Calculated properties

We ran rev-vdW-DF2 on SiF2I2(ads) → SiF2I(ads) + I(ads) on Si-terminated CoSi2(111) (remark: this method missed its lab check) and found that its E_TS − E_IS, with the adsorbed reactant as initial state is 0.40 eV and its transition-state energy relative to the gas-phase reactant is -0.07 eV.
When ZrSi2 (zirconium disilicide) in #63 (0.2 atomic percent excess zirconium) is calculated with RPBE + transition-state theory with r²SCAN vibrations (remark: the same calculation in r2SCAN missed its lab check on diffusion in compounds; a lower path may exist), the -d ln D/d(1/k_BT) at 300 °C, D being the net-transport (not tracer) diffusivity of Si along a is 1.18 eV, the base-10 logarithm of the net-transport diffusion coefficient of silicon along [100], as distinct from its tracer value, in cm²/s at 100 °C is -19.2, the base-10 logarithm of the net-transport diffusion coefficient of silicon along [100], as distinct from its tracer value, in cm²/s at 300 °C is -13.6 and the base-10 logarithm of the net-transport diffusion coefficient of silicon along [100], as distinct from its tracer value, in cm²/s at 400 °C is -12.1.
We ran DD-PBE0 on HSE06 geometries on the H_i-Ge_Si associate in 4H-carborundum (4H polytype, charge 0, spin 1/2, on the quasi-cubic site of Si, about Cs symmetry, nucleus: Si with 4 C at 1.88 to 1.89 Å, 3.95 Å from the atom with the most spin) (remark: this charge is never the stable one; the isotropic part lacks core polarization) and found that its isotropic HFCC of ²⁹Si is -25.3 MHz and its silicon-29 dipolar hyperfine coupling constant (A∥ − A_iso)/2 is -3.76 MHz.
We ran RPBE//rev-vdW-DF2 on the reaction MoCp2* → Mo(Cp)* + (Cp)* on Mo(111) and found that its E_TS − E_IS, with the adsorbed reactant as initial state is 0.59 eV.